[HSE06 hybrid DFT] 4H-silicon carbide, substitutional Ru on the Si site (Ru_Si), 4H host, h site of the Si sublattice, -1 charge state, spin-1/2, near-Cs symmetry: combined contribution of all carbon atoms to the net spin magnetisation = 0.29 electrons, combined contribution of all ruthenium atoms to the net spin magnetisation = 0.46 electrons, combined contribution of all silicon atoms to the net spin magnetisation = 0.25 electrons
[HSE06 hybrid DFT] C (carbon) (space group #227), substitutional Si paired with a native C interstitial (Si_C–C_i), q = +1, S = 1/2, approximate Cs symmetry: combined contribution of all carbon atoms to the net spin magnetisation = 0.97 electrons, combined contribution of all silicon atoms to the net spin magnetisation = 0.03 electrons